First-principles data

According to an estimate of Eu²⁺'s light (r2SCAN+U ΔSCF and a learned potential's force constants), PbFCl-type FISr has an estimated energy difference between the Eu(II) absorption and emission maxima of 0.16 eV and an estimated Eu(II) PL linewidth at T = 300 K of 154 meV. At the an estimate of Eu²⁺'s light (r2SCAN+U ΔSCF and a learned potential's force constants) level, Ba2O6TaY (Fm-3m) shows an estimated energy difference between the Eu(II) absorption and emission maxima of 0.33 eV and an estimated Eu(II) PL linewidth at T = 300 K of 237 meV.